| Formula | Symmetry | Theory | Result |
|---|---|---|---|
| NaIrF<sub>6</sub> (sodium iridium fluoride) | R-3 | DFT (r2SCAN) | Ir-projected spin moment magnitude from a calculation with spin-orbit coupling 0.79 μB |
| OsBr<sub>3</sub>Cl<sub>2</sub> | P-1 | r²SCAN+rVV10 | Os-projected spin moment magnitude from a calculation with spin-orbit coupling 1.33 μB |